Crystal & Space group & Case & Functional & Remark & Result \\
\hline
hexagonal InLaO3 & P63cm & - & DFT (r2SCAN) & - & E_above_hull 25 meV per atom; crystal binding energy relative to isolated atoms 5.74 eV/atom; ρ 6.39 g/cc \\
monoclinic O7Rb2U2 & P21/c & mobile holes (h⁺) & HSE06+SOC & - & Seebeck coefficient at 600 K and a carrier concentration of 1e+18 cm⁻³ 736 μV K⁻¹; Seebeck coefficient at 600 K and a carrier concentration of 1e+19 cm⁻³ 537 μV K⁻¹; Seebeck coefficient at 600 K and a carrier concentration of 1e+20 cm⁻³ 340 μV K⁻¹; Seebeck coefficient at 600 K and a carrier concentration of 1e+21 cm⁻³ 150 μV K⁻¹ \\
monoclinic S3SeSr4 & C2/m & - & r2SCAN+rVV10 & - & d_NN(Sr–S) 3.00 angstrom; d_NN(Sr–Se) 3.07 angstrom \\
ZrSe2S & P21/m & holes & r2SCAN+SOC & The undoped crystal's own electrons and holes change the coefficient by 10 μV/K or more up to 10¹⁸ per cm³ at 600 K and up to 10¹⁹ at 900 K, and the second set's often at heavier doping and lower temperature too. Those values, of which some even have their sign reversed, hang on the gap, and on giving electrons and holes the same relaxation time. r2SCAN usually makes a gap too narrow. HSE06 gives these bands a gap of 1.25 eV & Seebeck coefficient at 300 K and a carrier concentration of 1e+18 cm⁻³ 659 μV K⁻¹; Seebeck coefficient at 300 K and a carrier concentration of 1e+19 cm⁻³ 461 μV K⁻¹; Seebeck coefficient at 300 K and a carrier concentration of 1e+20 cm⁻³ 264 μV K⁻¹; Seebeck coefficient at 300 K and a carrier concentration of 1e+21 cm⁻³ 94 μV K⁻¹ \\
rhombohedral HfRb3Sc3Se8 & R-3m & at T = 300 K & r2SCAN+rVV10 & - & wavenumber below which modes carry 50% of the heat in a polycrystal with 100 nm grains 49 cm⁻¹; wavenumber below which modes carry 90% of the heat in a polycrystal with 100 nm grains 208 cm⁻¹ \\
monoclinic CoP3Si3 & P21 & - & DFT (r2SCAN) & - & largest longitudinal piezoelectric stress constant 0.04 C m⁻²; largest longitudinal piezoelectric modulus d 0.3 pC/N; maximum shear piezoelectric charge constant 0.9 pC/N; hydrostatic piezoelectric strain coefficient (magnitude) 0.1 pC/N; largest longitudinal piezoelectric voltage constant 1.7 mV m/N; maximum piezoelectric coupling k² for the thickness mode 0.0 % \\
orthorhombic BLa3S6 & Cmc21 & - & DFT (r2SCAN) & - & average self-force constant of La 122 N/m; average self-force constant of B 181 N/m; average self-force constant of S 116 N/m \\
rhombohedral Ba3BiLaS6 & R-3c & at T = 600 K & r2SCAN+rVV10 & - & ω at 50% κ_ph accumulation 34 cm⁻¹; ω at 90% κ_ph accumulation 113 cm⁻¹ \\